Calculated properties

Formula & Space group & System & Functional & Surface energy per unit area [J/m2] \\
\hline
delta-MoN & P63mc & (20-21) surface & r²SCAN+rVV10 & 2.8 \\
Co13Pt3 & P-6m2 & (0001) surface & r2SCAN & 2.0 \\
orthorhombic ZrSnSe₃ & Pnma, #62 & (102)-oriented surface & r²SCAN+rVV10 & 0.3 \\
orthorhombic MgZnS₂ & Pna2₁, #33 & (100)-oriented surface & r2SCAN & 0.6 \\